Simulation summary

gallium vacancy near the interface of Al$_{2}$O$_{3}$ with the As-terminated (001) surface of In$_{0.5}$Ga$_{0.5}$As, 5.4 Å into the In0.5Ga0.5As from interface 1, the upper As-terminated (001) face of In0.5Ga0.5As against Al2O3, at a site bonded to 4 As / r2SCAN meta-GGA (remark: one site in one model; shallow levels aren't counted; the defect moves or rebonds away from this site) / charge state with the lowest formation energy at every Fermi level in the In$_{0.5}$Ga$_{0.5}$As gap 1 e